Calculated properties

DFT-r2SCAN gives a Ga atom (bonded to 5 O; 3.06 Å from the defect) at interstitial H (charge -1; as a hydroxyl; nearest metals Ga at 2.4 Å, Ga at 2.7 Å, Ga at 2.8 Å, Ga at 2.9 Å and Ga at 3.1 Å) in amorphous Ga2O3 (a-Ga2O3) (remark: not checked against measurements; a learned potential made the glass; metals trap two of the electrons, and in HSE06 such forms are almost never as stable as charge +1; without the cell's charged background, about 0.2 eV higher per unit of positive charge; with the core hole its sign may differ) an initial-state Ga 1s binding-energy shift (relative to its element's mean in the defect-free film) of 0.07 eV and an initial-state Ga 1s binding-energy shift (relative to the same atom without the defect) of 0.10 eV.
transition-state theory on rev-vdW-DF2//r²SCAN+rVV10 gives the reaction [C4H9S]* + Ru(tmm)(CO)3 → [C4H9S]Ru(tmm)(CO)2* + CO (Ru(tmm)(CO)3 = tricarbonyl(trimethylenemethane)ruthenium) at a full inhibitor layer of butanethiol (bound by BuSH + OH* → C4H9S* + H2O; 5.6 per nm²) on Cu2O(100) with bridging OH at an areal density of 5.6/nm², standing in for copper's native oxide (surface cell area 1.43 nm², p = 10 Pa) (remark: not checked against measurements; from a constrained structure, not a true saddle; the final products' energy is unknown; with estimated vibrations) a log10 of the net rate per site in s⁻¹, ignoring competing reactions (150 °C) of -75.0, a log10 of the net rate per site in s⁻¹, ignoring competing reactions (250 °C) of -60.8 and a log10 of the net rate per site in s⁻¹, ignoring competing reactions (350 °C) of -51.1.
LAK on r²SCAN geometries predicts that an O atom (bonded to 4 In; 2.80 Å from the defect) at an O vacancy (charge 0; the missing O was bonded to 3 In; nearest metals In at 1.5 Å, In at 1.9 Å, In at 2.6 Å, In at 3.0 Å and In at 3.5 Å) in amorphous In-Ga-Zn oxide (In:Ga:Zn = 10:1:1) (remark: such values missed their lab check; a learned potential made the glass) has a quadrupole coupling C_Q of ¹⁷O of 1.31 MHz.
rev-vdW-DF2//r²SCAN+rVV10 predicts that the reaction C4H11O3Si* + H* → C4H10 + H2O3Si* at a full inhibitor layer of butyltrihydroxysilane (bound by Si(nBu)(OH)3 + NH2* → SiC4H11O3* + NH3; 3.4 per nm²) on amorphous Si3N4 with 4.3 NH2 and 4.3 NH per 100 Å² of surface (supercell area of 1.16 nm²) (remark: r2SCAN+rVV10 missed its lab check on layers' densities and losses; its edge-sharing tetrahedra may be unusually reactive; one patch of a glass that a learned potential made; the slab has a lower form) has an activation barrier of 3.06 eV, a reaction energy (to the adsorbed products) of -0.14 eV, a reaction energy (to the separated products) of 0.13 eV and a desorption energy of the gaseous product of 0.27 eV.
transition-state theory on rev-vdW-DF2//r²SCAN+rVV10 gives AlCl3 adsorbed on a full inhibitor layer of (dimethylamino)trimethylsilane (bound by SiMe3(NMe2) → SiC5H14N* + ½ H2; 2.0 per nm²) on clean W(110) surface (supercell area of 1.48 nm²) (remark: not checked against measurements; with estimated vibrations) a Arrhenius activation energy of molecular desorption (250 °C) of 1.16 eV, a log10 of the rate constant of molecular desorption in s⁻¹ (150 °C) of 2.8, a log10 of the rate constant of molecular desorption in s⁻¹ (250 °C) of 5.5 and a log10 of the rate constant of molecular desorption in s⁻¹ (350 °C) of 7.3.
r²SCAN ΔSCF on HSE06 geometries gives an O atom (bonded to 2 Al at 1.69 to 1.71 Å with an angle of 121°; 2.5 Å into the amorphous Al2O3 from the interface) in a stack of Al2O3/Si(001) interface (remark: atoms' shifts narrowly missed their lab check; one small model of the interface) a core-level O 1s binding-energy shift (relative to the mean line inside the amorphous Al2O3) of -1.16 eV.
r²SCAN + Landauer transport gives Si at a (10-12)[1-210] STGB in hcp Ru (substitutional at Ru site, 5.84 solute atoms/nm²) (remark: this method missed its lab check on pure metals' clean boundaries; may not be converged) a specific resistance added to the clean boundary's of 0.022 fΩ m², a specific resistance of 0.566 fΩ m², a mean electron reflection probability of 49.7 % and a Landauer conductance per area of 0.8773 ×10¹⁵ S/m².
r²SCAN+rVV10 gives the clean rutile TiO2(110) surface after O → 2 Cl exchange at 7.8 O sites per nm² (cell area 1.15 nm²) (remark: a rebuilt layer, which a real surface needn't reach; from a provisional projection; sensitive to the slab's thickness) a mean ICOHP of the intact back bonds to O before the modification (lifted surface Ti bonded to 4 Cl of the added atoms) of -6.08 eV and a mean ICOHP of the intact back bonds to O after the modification (lifted surface Ti bonded to 4 Cl of the added atoms) of -3.88 eV.
B3LYP-D4/C-PCM predicts that the acid-hydrolytic rupture of the Si–N linkage of SiF3-NH2 (a molecular model of silicon nitride) by H3O⁺ in aqueous media (3 additional explicit H₂O, etchant at 1 mol L⁻¹, associative reaction path) (remark: this method missed its lab check; probably too high, as the hydronium must stay beside the bond; ωB97M-V's Si-N barriers are far below those from measured etch rates) has a Gibbs energy rise at 25 °C (between the two points that set ωB97M-V's barrier) of 52.5 kJ/mol.
B3LYP-D4/C-PCM predicts that the intermediate that forms when the F⁻ ion cleaves the B–O bond of an aqueous B(OH)2-OB(OH)2 cluster representing B2O3 (3 further explicit waters, etchant at 1 mol/L, associative path; at this point: adduct) has a B-O distance (bond to the leaving group) of 1.479 Å, a B-F distance (new bond) of 1.444 Å and an angle between the new bond and the bond to the leaving group of 106 degrees.
harmonic transition-state theory on rev-vdW-DF2 gives the reaction Rh(C2H4)2(Cp)* → Rh(cyclo[CCHCHCHCH])(C2H4)2* + H* on Rh(111) (remark: this method missed its lab check on barriers) a log10 of the forward rate constant in s⁻¹ (200 °C) of 7.9, a log10 of the forward rate constant in s⁻¹ (300 °C) of 8.8, a log10 of the forward rate constant in s⁻¹ (400 °C) of 9.4, a log10 of the backward rate constant in s⁻¹ (300 °C, per site at unit coverages) of -7.1 and a log10 of the reaction probability per collision from the gas (300 °C) of 0.0.
r²SCAN+rVV10//rev-vdW-DF2 gives the surface reaction AlH(CH3)2Br* → Al(CH3)2Br* + H* on the Al-terminated γ-TiAl(110) surface (remark: the same calculation in rev-vdW-DF2 missed its lab check; a bond is so stretched that an adsorbate may be little more than its pieces; the saddle has no imaginary mode on a rigid slab; the slab's lower magnetic state isn't used) an activation barrier from the adsorbed reactant of 0.01 eV.
r²SCAN-D4//ωB97X-D3(BJ) gives the gas-phase dissociation VH4 → VH3 + H (remark: not checked against measurements) a bond dissociation energy at 0 K of 1.80 eV.
DFT-r2SCAN gives a threefold-coordinated As with a dangling bond, bonded to one As, one Ga and one In, near the interface of Al2O3 on the As-terminated In0.5Ga0.5As(001) surface (1.4 Å into the In0.5Ga0.5As from interface 2, the lower As-terminated (001) face of In0.5Ga0.5As against Al2O3, total charge 0, reaction: As• + H2 → As-H + H) (remark: one path at one site in one model; the released atom ends up bonded, not free; not checked against measurements) a reaction energy from separated reactants to separated products of 1.70 eV.
harmonic transition-state theory on optB88-vdW//rev-vdW-DF2 predicts that SiCl2CH2CHCH2* → CH2CHCH2* + SiCl2* on Co/Si-terminated CoSi(100) (remark: the same calculation in rev-vdW-DF2 missed its lab check on barriers) has a log10 of the forward rate constant in s⁻¹ (200 °C) of 3.4, a log10 of the forward rate constant in s⁻¹ (300 °C) of 5.1, a log10 of the forward rate constant in s⁻¹ (400 °C) of 6.2 and a log10 of the backward rate constant in s⁻¹ (300 °C, per site at unit coverages) of 8.9.
HISS predicts that a Si dangling bond with two C back-bonds and one N back-bond near the nitridated SiO2/4H-SiC(11-20) interface (0.6 Å into the 4H-SiC from interface 2, total charge -1, reaction: Si-H → bare Si + H in a nearby bond) (remark: one path at one site in one model; the bonds that change differ from those named; the same calculation in HSE06 missed its lab check) has a reverse barrier of 0.33 eV.
DFT-HSE06 gives a defect pair of the Ga vacancy and Si incorporated on the Ga sublattice in alpha-gallium mononitride (charge 0, spin 1, about C1 symmetry, nucleus: Si with 4 N at 1.70 to 1.80 Å, part of the defect, 5.15 Å from the atom with the most spin) (remark: the ground state is unsure; the isotropic part lacks core polarization) an isotropic ²⁹Si hyperfine coupling a of 0.30 MHz and an axial ²⁹Si hyperfine coupling b (A∥ = a + 2b) of -0.14 MHz.
PBEsol on HSE06 geometries gives O on N's site in Si2N2O (Cmc21) (charge -2, spin 1/2, about C1 symmetry, nucleus: Si with 1 O at 1.64 Å and 3 N at 1.71 to 1.73 Å, 3.17 Å from the atom with the most spin) (remark: this charge is never the stable one; the isotropic part lacks core polarization) an isotropic ²⁹Si hyperfine coupling a of -53.0 MHz and an axial ²⁹Si hyperfine coupling b (A∥ = a + 2b) of -2.54 MHz.
LAK on r²SCAN geometries gives an O atom (bonded to 4 In; 3.59 Å from the defect) at an O vacancy holding one H (charge +1; as H on metal; the missing O was bonded to 3 In and 1 Zn; nearest metals Zn at 1.9 Å, In at 2.2 Å, In at 2.4 Å, In at 2.6 Å and In at 3.5 Å) in a-InGaZnO (In:Ga:Zn = 2:1:1) (remark: such values missed their lab check; a learned potential made the glass) a quadrupole coupling C_Q of ¹⁷O of 2.48 MHz.
r²SCAN with a full core hole predicts that an O atom (neighbours Zn at 2.01 Å (which has 4 O), In at 2.12 Å (5 O), In at 2.24 Å (5 O)) in amorphous InZnO_x (In/Zn = 1/1) (defect-free, melt-quenched sample 1, broadened by 1 eV, energy scale aligned to the experimental peak of ZnO) (remark: such values missed their lab check; a learned potential made the glass) has an onset of the O K-edge absorption (where the cross-section reaches 0.25 Mb) of 531.10 eV, a centroid of the O K-edge absorption (over 528 to 548 eV) of 538.24 eV, a peak energy of the O K-edge absorption (1st of 2 peaks) of 532.7 eV and a peak energy of the O K-edge absorption (2nd of 2 peaks) of 537.9 eV.
DFT-PBEsol gives monoclinic (P21/c) HfO2 with Sr on 3.12% of the cation sites and compensating vacancies on 1.56% of the O sites (clamped to the polar phase's (111) plane at +3% biaxial strain, in its own lowest orientation, one quasi-random Hf31SrO63 cell) (remark: not checked against measurements) a shortest edge of the pseudocubic cell of 4.966 Å, a middle edge of the pseudocubic cell of 5.142 Å and a longest edge of the pseudocubic cell of 5.329 Å.
DFT-r2SCAN gives Rh on Ti's site in rock-salt TiC (Fm-3m) (remark: not checked against measurements) a relaxation volume of -0.5 Å³, a slope of the formation energy with tensile biaxial strain in the (001) plane of 14 meV/% and a slope of the formation energy with tensile strain under uniaxial stress along [100] of 5 meV/%.
scalar-relativistic r²SCAN gives the isolated neutral Sr–Tc diatomic system (spin treatment: unrestricted, state: lowest found) (remark: spin-contaminated, so the true ground state's may differ) a net number of unpaired spins (0.35 Å apart) of 1, a net number of unpaired spins (2.2 Å apart) of 3 and a net number of unpaired spins (2.4 Å apart) of 3.
r²SCAN+rVV10 gives the reaction Si-CH3 + HCl → Si-Cl + CH4 of one molecule with one Si-CH3 bond in Si30C10O55H30 supercell representing OSG (SiCOH) with 1 terminal methyl per 3 Si (one typical bond, r = 1.83 Å, θ(Si–C–X) = 109°/111°/112°, nearest neighbors of attacked Si: 3 O and 1 C, of leaving C: 3 H and 1 Si) (remark: the glass is a bond-switching model) a zero-point correction to the energy of the molecule beside the bond before it reacts (relative to the free gas and the empty glass) of 0.06 eV, a zero-point correction to the transition-state energy (relative to the free gas and the empty glass) of 0.06 eV and a zero-point correction to the reaction energy (from the free gas and the empty glass, with the by-product removed to the gas) of 0.07 eV.